Simulation summary

r2SCAN predicts that the point defect Sc<sub>Hf</sub> in HfSiO<sub>4</sub> in I4<sub>1</sub>/amd, #141 (charge -1) (remark: such values missed their lab check; the frozen core may make Si's shifts 10 to 20% too large) has an average change in silicon 2p binding energy from its perfect-crystal value for 2 atoms 3.0 Å from the defect center (initial-state approximation) of -0.49 eV and an initial-state Si 2p core-level shift ΔE<sub>B</sub> with respect to the perfect crystal for the atom at 3.6 Å from the defect centre of -0.39 eV. r2SCAN predicts that Ga<sub>Si</sub>-Ga<sub>Si</sub> in 4H-SiC (4H polytype, charge 0, on the Si site with 4 C at 1.89 to 1.90 Å) (remark: such values missed their lab check; the ground state's spin is unsure) has an initial-state Si 2p core-level shift ΔE<sub>B</sub> with respect to the perfect crystal for the atom at 4.0 Å from the defect centre of -0.11 eV, an average change in silicon 2p binding energy from its perfect-crystal value for 2 atoms 4.1 Å from the defect center (initial-state approximation) of -0.13 eV and an initial-state Si 2p core-level shift ΔE<sub>B</sub> with respect to the perfect crystal for the atom at 4.6 Å from the defect centre of -0.01 eV.